First-principles data

According to hybrid DFT (HSE06), RuOF2 (C2/c) has a computed band gap E_g of 1.97 eV. At the DFT (r2SCAN) level, Na8Ta9N18 (C2/m) shows a computed band gap E_g of 0.00 eV. At the G0W0 with spin-orbit coupling level, MgHgSn2As4 (I-4) shows a computed band gap E_g of 0.31 eV. At the hybrid DFT (HSE06) level, Rb2Si4O9 (P6_3/m) shows a computed band gap E_g of 6.66 eV. According to G0W0 with spin-orbit coupling, Sr5Bi2O2 (Pbam) has a computed band gap E_g of 1.54 eV. At the hybrid DFT (HSE06) level, Sn2GeO6 (P4_2/mnm) shows a computed band gap E_g of 2.91 eV. According to hybrid DFT (HSE06), MgSi2O5 (Cmme) has a computed band gap E_g of 6.79 eV. According to hybrid DFT (HSE06), In2Se7 (P2_12_12_1) has a computed band gap E_g of 1.55 eV.